Computed values

## In4Al5As9 [I-4m2]
r²SCAN results
binding energy of a hydrogen-like donor: 8.4 meV
orbital radius of a hydrogen-like donor: 70.8 Å
static permittivity that screens a point charge: 12.0

## Ba3Sc2O5Cl2 [I4/mmm]
r2SCAN+U ΔSCF, scaled to measurement results
estimated energy of Ce³⁺'s lowest 4f-5d absorption: 3.49 eV

## Cu2W2O7 [#2]
r²SCAN results
volume: 13.5 Å³ per atom

## Pd2O3 [Cmmm]
r²SCAN results
formation energy: -0.51 eV per atom

## Cs2Zn3Se4(001) surface [#72], another termination
r2SCAN+rVV10 results
remark: may be polar
surface energy: 1.02 J/m²

## Mg2Be3Te5 [#4]
r2SCAN+rVV10 results
shear modulus: 25 GPa
Young's modulus: 64 GPa

## pseudobrookite-type Ga2TiO5
r2SCANh results
calculated band gap: 4.35 eV

## AgBO2 [Cc]
r2SCANh results
magnetic moment: 0.00 μB per atom

## Sr3Cu2Al2O5Se2 [#139]
the study of doping limits (r2SCAN, against HSE06's band edges) results
p-type doping limit above the valence-band top: -0.81 eV
n-type doping limit below the conduction-band bottom: 1.93 eV

## Ta3Ir [#223]
GGA-PBEsol results
mean surface energy of the equilibrium shape: 3.22 J/m²
flatness of the equilibrium shape: 1
elongation of the equilibrium shape: 1
sphericity of the equilibrium shape: 0.98
formation energy of a 5 nm particle: -0.073 eV per atom

## Na2W2O7 [Pmma]
r²SCAN results
formation energy: -2.02 eV per atom
observed: Na2W2O7 (Cmce): formation enthalpy -574.8 kcal/mol (298 K)

## LiW8Si16N32 [#8]
r²SCAN results
shear modulus: 58 GPa
Young's modulus: 146 GPa